Computed values

Q: What does r2SCAN+rVV10 give for tetragonal Cs2PdBr4 (cesium tetrabromopalladate(II)) in No. 123 (remark: the crystal is unstable)?
A: The energy to give off solid Br is 0.66 eV per Br atom.